DFT results

Formula & Space group & Method & Result \\
\hline
Pt3PdY2Si4 & P-4m2, No. 115 & r2SCAN & elastic constant (C11) 241 GPa; elastic constant (C12) 94.5 GPa; elastic constant (C13) 140 GPa; elastic constant (C33) 239 GPa; elastic constant (C44) 69.5 GPa; elastic constant (C66) 31.8 GPa \\
SrAl2Si2 & Pnma & r2SCAN & elastic constant (C44) 24.3 GPa; elastic constant (C55) 32.3 GPa; elastic constant (C66) 36.5 GPa \\
PtAg3Cl6F2 & C2/m, No. 12 & r2SCAN & magnetisation 0.043 T; spin polarisation at Fermi level -62 % \\
La2RhAgZn4 & Amm2 & r2SCAN & plasma frequency 3.58 eV; rms Fermi velocity 4.45 ×10⁵ m/s; resistivity times mean free path 18.0 ×10⁻¹⁶ Ω m²; lowest plasma frequency 3.04 eV; highest plasma frequency 4.31 eV; resistivity times mean free path along best axis 13.2 ×10⁻¹⁶ Ω m² \\